Within PET-MAD-S 1.6+D3(BJ) (machine-learned potential), trigonal MgCd2F6 [#162] is found to have a C44 of 46.62 GPa, a ν_VRH of 0.344, a longitudinal wave velocity of the polycrystalline aggregate of 5.082 km/s, a shear sound speed (polycrystalline) of 2.481 km/s and a ΘD (elastic) of 353.2 K.
Within PET-OMat-S (machine-learned potential), tetragonal Zr2WRh [#123] is found to have a C44 of 51.88 GPa, a ν_VRH of 0.350, a longitudinal wave velocity of the polycrystalline aggregate of 4.711 km/s, a shear sound speed (polycrystalline) of 2.262 km/s and a ΘD (elastic) of 287.2 K.